Simulation summary

compound; case; method; remark; relative change in interlayer spacing from the bulk value for cation layers 1 and 2 (layer 1 at the face with the higher vacuum level) [%]; relative change in interlayer spacing from the bulk value for cation layers 2 and 3 (layer 1 at the face with the higher vacuum level) [%]; relative change in interlayer spacing from the bulk value for cation layers 3 and 4 (layer 1 at the face with the higher vacuum level) [%]; relative change in interlayer spacing from the bulk value for cation layers 4 and 5 (layer 1 at the face with the higher vacuum level) [%]
free-standing (010) slab of polar orthorhombic (Pca21) ZrO2 with 5 cation layers; bulk polarization along c, pristine surfaces; r2SCAN+rVV10; "this method missed its lab check; it may have no barrier to the lower form; only metastable"; 10.4; -1.5; 8.0; -1.5